We ran DFT-LDA on monoclinic Ga₂AlBN₄ in Pm, No. 6 and found that its theoretical energy gap is 2.97 eV.